DFT results

r2SCAN gives AlBP₂ (P4̄m2, No. 115) (-1% biaxial strain in the (001) plane) a calculated Eg^dir of 1.059 eV.
HSE06 predicts that BaAsPN4 (Cc) has a calculated Eg^dir of 4.024 eV.
HSE06 predicts that CsH₂RbTe₂ (Pm, No. 6) has a calculated Eg^dir of 3.322 eV and a hole eff. mass (directional harmonic avg.) of 0.793 m0.
r2SCAN+D3(BJ) predicts that Ge₃S₄Se₂ (P3m1, No. 156) has a calculated Eg^dir of 0.855 eV.
r2SCAN50 gives Cs2NaRhF6 (Fm-3m) (+1.5% biaxial strain in the (001) plane) a calculated Eg^dir of 8.850 eV.
HSE06 gives MoPtO4 (I41md) (on the lattice of MnPtO4) (remark: doubtful) a calculated Eg^dir of 0.864 eV.
HSE06 predicts that Cd₅HgS₆ (cadmium mercury sulfide) (P31m, No. 157) has a calculated Eg^dir of 1.897 eV.
LDA gives BaSrTe₂ (barium strontium telluride) (R3m, No. 160) (on the lattice of BaCaTe2) a calculated Eg^dir of 1.962 eV.